Simulation summary

crystal & theory & remark & result \\
\hline
MoS2 (2H, freestanding monolayer, 2% biaxial compression) with Re in place of one Mo atom & HSE06 hybrid DFT & a hybrid suits the metal reservoir poorly; not checked against measurements & formation energy when neutral (from hcp Re and bcc Mo) 1.95 eV \\
Y_ad on free-standing ML 2H-WS2 & HSE06 hybrid DFT & the same atoms are lower as another defect; not checked against measurements & formation energy when neutral (from hcp Y) 2.59 eV \\
free-standing hexagonal BN monolayer with one B atom replaced by Pb & HSE06 hybrid DFT & depends on the cell's size; not checked against measurements & formation energy when neutral (from fcc Pb and α-B) 7.22 eV \\
Cr on W's site beside O on Se's site in free-standing monolayer 2H-WSe2 & rev-vdW-DF2 & its spin or shape changed in this method; not checked against measurements & formation energy when neutral (from bcc Cr, O2 gas, bcc W and solid Se) -1.37 eV \\
freestanding monolayer 2H-MoSe2 with NH at the Se site & rev-vdW-DF2 & a lower bound, as the guest's own compounds aren't counted; not checked against measurements & formation energy when neutral (Mo-rich, with N from N2 gas and H from H2 gas) -1.02 eV; formation energy when neutral (Se-rich, with N from N2 gas and H from H2 gas) -0.09 eV \\
Al on Mo's site in free-standing monolayer 2H-MoTe2 & r2SCAN+rVV10 & a lower bound, as the guest's own compounds aren't counted; not checked against measurements & formation energy when neutral (Mo-rich, with Al from fcc Al) 2.16 eV; formation energy when neutral (Te-rich, with Al from fcc Al) 1.50 eV \\
NH group replacing one S atom in a suspended 1T-HfS2 monolayer & rev-vdW-DF2 & a lower bound, as the guest's own compounds aren't counted; not checked against measurements & formation energy when neutral (Hf-rich, with N from N2 gas and H from H2 gas) -2.31 eV; formation energy when neutral (S-rich, with N from N2 gas and H from H2 gas) 0.04 eV \\
substitutional OH at the Se site in a freestanding GaSe monolayer & HSE06 hybrid DFT & not checked against measurements & formation energy when neutral (from O2 gas, H2 gas and solid Se) -0.18 eV \\